{"formula": "Sr2Fe3O3S2", "sg": "Pbam", "xc": "r²SCAN", "gravimetric heat capacity at constant volume (298 K) [J/(g K)]": 0.485}
{"formula": "NaLi3Si6", "sg": "Pnma", "xc": "HSE06 with spin–orbit coupling", "intrinsic a-axis conductivity normalised by the relaxation time τ at 300 K [×10¹⁸ per Ω m s]": 0.00040, "intrinsic a-axis conductivity normalised by the relaxation time τ at 600 K [×10¹⁸ per Ω m s]": 0.088, "intrinsic a-axis conductivity normalised by the relaxation time τ at 900 K [×10¹⁸ per Ω m s]": 0.61, "b-axis electrical conductivity per relaxation time σ/τ of the undoped material at 300 K [×10¹⁸ per Ω m s]": 0.00026, "b-axis electrical conductivity per relaxation time σ/τ of the undoped material at 600 K [×10¹⁸ per Ω m s]": 0.069, "b-axis electrical conductivity per relaxation time σ/τ of the undoped material at 900 K [×10¹⁸ per Ω m s]": 0.57}
{"formula": "rhombohedral BiFeO3", "sg": "R3c", "case": "Bi 4f7/2 core level", "xc": "r²SCAN+U", "binding energy below the valence band edge [eV]": 157.11}
{"formula": "Ba5Bi3F", "sg": "I4/mcm", "xc": "r²SCAN+rVV10", "one-dimensional rms displacement of Ba atoms at 0 K [Å]": 0.046, "one-dimensional rms displacement of Bi atoms at 0 K [Å]": 0.039, "one-dimensional rms displacement of F atoms at 0 K [Å]": 0.068}
{"formula": "BaCaZr2O6", "sg": "Imm2", "case": "hole transport", "xc": "r²SCAN with spin–orbit coupling", "peak thermoelectric power factor per relaxation time at 300 K [×10¹⁰ W/(m K² s)]": 23, "peak thermoelectric power factor per relaxation time at 600 K [×10¹⁰ W/(m K² s)]": 36, "peak thermoelectric power factor per relaxation time at 900 K [×10¹⁰ W/(m K² s)]": 41}
{"formula": "YAl3C3", "sg": "P63/mmc", "case": "electrons", "xc": "HSE06 with spin–orbit coupling", "thermopower S with 1e+18 carriers/cm³ at 600 K [μV K⁻¹]": -545, "thermopower S with 1e+19 carriers/cm³ at 600 K [μV K⁻¹]": -366, "thermopower S with 1e+20 carriers/cm³ at 600 K [μV K⁻¹]": -181, "thermopower S with 1e+21 carriers/cm³ at 600 K [μV K⁻¹]": -59}
{"formula": "SrCo2Al9", "sg": "P6/mmm", "xc": "r²SCAN", "resistivity ρa at T = 300 K [μΩ·cm]": 16, "resistivity ρc at T = 300 K [μΩ·cm]": 8.1}
{"formula": "beta1-NiZn", "sg": "P4/mmm", "xc": "r²SCAN with spin–orbit coupling", "remark": "The undoped crystal's own electrons and holes change the coefficient by 10 μV/K or more up to 10²¹ per cm³ at 300 K, up to 10²¹ at 600 K and up to 10²¹ at 900 K, and the second set's often at heavier doping and lower temperature too. Those values, of which some even have their sign reversed, hang on the overlap, and on giving electrons and holes the same relaxation time", "intrinsic carrier concentration ni at T = 300 K [cm^-3]": 1.2e+22, "intrinsic carrier concentration ni at T = 600 K [cm^-3]": 1.2e+22, "intrinsic carrier concentration ni at T = 900 K [cm^-3]": 1.2e+22}
{"formula": "Ag2GeTeO6", "sg": "P-31c", "case": "absolute temperature 600 K", "xc": "r²SCAN", "median speed of heat-carrying phonons along the highest-κ direction [km/s]": 1.8, "median heat-carrier lifetime in the most thermally conductive direction [ps]": 0.61}
{"formula": "GaAl3N4", "sg": "P-43m", "xc": "r²SCAN", "mean on-site force constant Φii of Ga [N/m]": 310, "mean on-site force constant Φii of Al [N/m]": 350, "mean on-site force constant Φii of N [N/m]": 338}
{"formula": "Ba2Cu2O3", "sg": "C2/m", "case": "holes", "xc": "HSE06 with spin–orbit coupling", "thermopower S with 1e+18 carriers/cm³ at 300 K [μV K⁻¹]": 777, "thermopower S with 1e+19 carriers/cm³ at 300 K [μV K⁻¹]": 579, "thermopower S with 1e+20 carriers/cm³ at 300 K [μV K⁻¹]": 382, "thermopower S with 1e+21 carriers/cm³ at 300 K [μV K⁻¹]": 193}
{"formula": "BiTiBO5", "sg": "C2/c", "xc": "HSE06", "electronic dielectric constant": 5.52, "RI": 2.35, "birefringence": 0.082, "sub-gap reflectivity R": 0.162, "electronic dipole polarizability [Å³ per formula unit]": 12.4}
{"formula": "InCrVF6", "sg": "P312", "xc": "r²SCAN+U", "phonon cut-off frequency ν_max [cm^-1]": 561, "maximum longitudinal phonon frequency at the Gamma point [cm^-1]": 555, "mean phonon frequency [cm^-1]": 267, "Debye temperature θD from the average phonon frequency [K]": 512, "maximum phonon gap width Δω_max [cm^-1]": 44, "ZPE [meV atom⁻¹]": 49.6}
{"formula": "Y2GeO5", "sg": "P2_1/c", "case": "absolute temperature 600 K", "xc": "r²SCAN", "median mean free path of heat-carrying phonons [nm]": 17, "median group velocity of heat-carrying phonons [km/s]": 3.2, "median τph (heat carriers) [ps]": 4.0}
{"formula": "Li3Ga(BO3)2", "sg": "P-1", "xc": "r²SCAN", "formation enthalpy [eV atom⁻¹]": -2.43}
{"formula": "PbS3", "sg": "P2_1/m", "xc": "r²SCAN and r²SCAN+rVV10", "max. polar LO freq. [cm^-1]": 665}
{"formula": "HfTiS4", "sg": "P2/m", "case": "hole transport", "xc": "r²SCAN with spin–orbit coupling", "remark": "The undoped crystal's own electrons and holes change the coefficient by 10 μV/K or more up to 10¹⁹ per cm³ at 600 K and up to 10¹⁹ at 900 K, and the second set's often at heavier doping and lower temperature too. Those values hang on the gap, and on giving electrons and holes the same relaxation time. r2SCAN usually makes a gap too narrow. HSE06 gives these bands a gap of 1.08 eV", "thermopower S with 1e+18 carriers/cm³ at 600 K [μV K⁻¹]": 317, "thermopower S with 1e+19 carriers/cm³ at 600 K [μV K⁻¹]": 448, "thermopower S with 1e+20 carriers/cm³ at 600 K [μV K⁻¹]": 262, "thermopower S with 1e+21 carriers/cm³ at 600 K [μV K⁻¹]": 97}
{"formula": "SrCuCrS3", "sg": "Cmcm", "case": "at 600 K", "xc": "r²SCAN", "force from third-order IFCs as % of that from second-order IFCs at classical thermal displacements": 29, "4ph percentage of the scattering rate of heat-carrying modes": 18, "tunnelling contribution as a percentage of thermal conductivity": 12}
{"formula": "Sr5Cr2N6", "sg": "C2/c", "case": "absolute temperature 600 K", "xc": "r²SCAN", "force from third-order IFCs as % of that from second-order IFCs at classical thermal displacements": 21, "4ph percentage of the scattering rate of heat-carrying modes": 23, "tunnelling contribution as a percentage of thermal conductivity": 48}
{"formula": "CaNbVO6", "sg": "P-31c", "case": "CB electrons", "xc": "HSE06 with spin–orbit coupling", "remark": "The electrons are so heavy that they may hop rather than move in bands, which the calculation assumes", "thermopower S with 1e+18 carriers/cm³ at 300 K [μV K⁻¹]": -784, "thermopower S with 1e+19 carriers/cm³ at 300 K [μV K⁻¹]": -585, "thermopower S with 1e+20 carriers/cm³ at 300 K [μV K⁻¹]": -388, "thermopower S with 1e+21 carriers/cm³ at 300 K [μV K⁻¹]": -201}
{"formula": "Mn3TeO8", "sg": "P1", "xc": "r²SCAN+U and HSE06", "maximum longitudinal piezoelectric stress coefficient [C m⁻²]": 0.46, "piezoelectric coefficient d33 maximized over crystal orientation [pC/N]": 4.5, "largest piezoelectric shear constant d [pC/N]": 8.7, "magnitude of the hydrostatic piezoelectric coefficient dh [pC/N]": 1.9, "largest longitudinal piezoelectric voltage constant [mV m/N]": 36.3, "square of the maximum thickness-mode electromechanical coupling factor [%]": 0.6}
{"formula": "GeSi2O6", "sg": "C2/c", "case": "CB electrons", "xc": "r²SCAN with spin–orbit coupling", "thermopower S with 1e+18 carriers/cm³ at 600 K [μV K⁻¹]": -508, "thermopower S with 1e+19 carriers/cm³ at 600 K [μV K⁻¹]": -312, "thermopower S with 1e+20 carriers/cm³ at 600 K [μV K⁻¹]": -135}
{"formula": "vacancy-ordered double perovskite Rb2ZrCl6", "sg": "Fm-3m", "xc": "r²SCAN+rVV10", "gravimetric heat capacity at constant volume (298 K) [J/(g K)]": 0.448}
{"formula": "beta-YF3-type SmF3", "case": "absolute temperature 600 K", "xc": "r²SCAN", "frequency below which phonons contribute 50% of κL in 100 nm grains [cm^-1]": 73, "frequency below which phonons contribute 90% of κL in 100 nm grains [cm^-1]": 204}
{"formula": "Sr2AuSb", "sg": "Fm-3m", "xc": "r²SCAN+rVV10", "one-dimensional rms displacement of Sr atoms at 0 K [Å]": 0.046, "one-dimensional rms displacement of Au atoms at 0 K [Å]": 0.049, "one-dimensional rms displacement of Sb atoms at 0 K [Å]": 0.041}
{"formula": "KAsO2", "sg": "Pbcm", "case": "absolute temperature 300 K", "xc": "r²SCAN", "lattice thermal conductivity κL in the a direction [W/m·K]": 0.77, "b-axis lattice thermal conductivity [W/m·K]": 1.5, "κL,c [W/m·K]": 5.2}
{"formula": "monoclinic VTe2", "xc": "r²SCAN+rVV10", "total DOS at the Fermi energy calculated with SOC [per eV per atom]": 0.55}
{"formula": "Mg6PdO8", "sg": "Fm-3m", "xc": "r²SCAN", "position of the strongest infrared absorption band [cm^-1]": 426, "intensity of the strongest infrared line [km/mol]": 5023, "sum of infrared (IR) band intensities [km/mol]": 7817, "max. polar LO freq. [cm^-1]": 690}
{"formula": "zircon-type ScVO4", "sg": "I41/amd", "case": "V 2p3/2 core level", "xc": "HSE06", "binding energy below the valence band edge [eV]": 514.01}
{"formula": "Bi3CoO7", "sg": "Ama2", "xc": "r²SCAN+U", "electronic dielectric constant": 8.48, "ionic contribution to the dielectric constant": 17.1, "RI": 2.91, "birefringence": 0.291, "sub-gap reflectivity R": 0.239, "electronic dipole polarizability [Å³ per formula unit]": 24.7}
{"formula": "CoV3O8", "sg": "P1", "case": "at 300 K", "xc": "r²SCAN+U", "frequency below which phonons contribute 50% of κL in 100 nm grains [cm^-1]": 83, "frequency below which phonons contribute 90% of κL in 100 nm grains [cm^-1]": 276}
{"formula": "sphalerite ZnTe", "case": "hole transport", "xc": "HSE06 with spin–orbit coupling", "thermopower S with 1e+18 carriers/cm³ at 900 K [μV K⁻¹]": 604, "thermopower S with 1e+19 carriers/cm³ at 900 K [μV K⁻¹]": 406, "thermopower S with 1e+20 carriers/cm³ at 900 K [μV K⁻¹]": 218, "thermopower S with 1e+21 carriers/cm³ at 900 K [μV K⁻¹]": 83}